- tetragonal (P42/nmc) phase of ZrO2 doped with Ba on 6.25% of cation sites, with 3.12% of the O sites vacant for charge compensation, 0 GPa, Zr30Ba2O62 quasirandom supercell, single configuration: DFT-LDA (remark: not checked against measurements; the tetragonal cell is distorted, and is tetragonal only on average) calculated band gap (counting any defect levels) 3.7 eV
- hydroxylated monoclinic ZrO2(-111), with 4.5 bridging OH per nm², reaction O-[C5H13O2Si]* + MoO2Cl2 → O-MoO2Cl* + [C5H13O2Si]Cl* at a full inhibitor layer of trimethoxy(propyl)silane (bound by Si(nPr)(OMe)3 + H* → SiC5H13O2* + CH4O; 2.3 per nm²), less one molecule per cell,, 1.33 nm² cell: optB88-vdW//r2SCAN+rVV10 (remark: not checked against measurements) transition-state energy relative to the separated reactants -0.29 eV, activation barrier relative to the adsorbed state 2.04 eV, reaction energy from the separated reactants to the adsorbed products -1.36 eV
- Si substituting for Cu at the Σ5 (310)[001] symmetric tilt grain boundary in θ-CuAl2, one solute atom per 0.91 nm²: r²SCAN (remark: not checked against measurements) Rice-Wang change in work of separation per solute atom, solute at its most stable site on either fracture surface (negative if embrittling) -0.96 eV, ΔW_sep (solute at its lowest-energy fracture-surface site) -0.17 J m⁻², segregation energy at the free surface for the solute in its preferred site on either fracture surface, zero at a substitutional site in bulk CuAl2 (negative = segregates) -0.99 eV
- acac adsorbed on Mo(321), acac: acetylacetonate: r2SCAN+rVV10//rev-vdW-DF2 (remark: the same calculation in rev-vdW-DF2 missed its lab check) formation energy taking CH4(g), H2O(g) and H2(g) as reference states 2.22 eV